alpha-quartz SiO$_{2}$, interstitial lithium atom, charge +1, C2 symmetry, local vibrational mode: the only one, mostly of atoms other than the defect's Li, in a phonon gap / RPBE at r²SCAN's lattice (remark: its lab check passed, but had no case like this) / harmonic frequency ω 944 cm⁻¹